{"formula": "bcc Nb", "case": "substitutional hafnium", "xc": "GGA-PBEsol", "remark": "this method makes the host too soft in shear; a doubtful electronic state; this method missed its lab check", "dE_f/dε for biaxial strain in the (110) plane, tension positive [meV/%]": -19, "∂E_form/∂ε for [100] uniaxial loading with free lateral relaxation, tensile strain positive [meV/%]": -12}